Simulation summary

vdW-DF2 gives aluminum monoxide (AlO) (Imm2) a conduction-band effective mass of 0.83 m_e.
AM05 predicts that Y2SeO6 (I-42m) (biaxial ε∥ = -2%, (110) plane) has a conduction-band effective mass of 0.78 m_e.